DFT results

When a shorted capacitor of wurtzite Al0.67Sc0.33N (0001) between Pt(111) electrodes (8 cation planes thick, ordered alloy with zigzag chains of the rarer cation, fcc Pt strained to fit the film, abrupt single-domain model, polarized from bottom to top, with one added H atom in the top electrode, one per 55 Å², neutral cell) is calculated with RPBE on r2SCAN+rVV10 geometries (remark: not checked against measurements), the added-H formation energy with H₂ at 0 K as reference, no corrections is 0.42 eV.
We ran PBEsol on r2SCAN+rVV10 geometries on a shorted FeCAP made of (001)-oriented Pca21 Hf₀.₅Zr₀.₅O₂ and W(110) electrodes (8 cation planes thick, ordered alloy, bcc W strained to fit the film, abrupt single-domain model, polarization counted from cubic fluorite, polarized from bottom to top, with one added H atom between cation planes 6 and 7 from the bottom, one per 79 Å², neutral cell) (remark: not checked against measurements) and found that its added-H formation energy with H₂ at 0 K as reference, no corrections is 0.72 eV.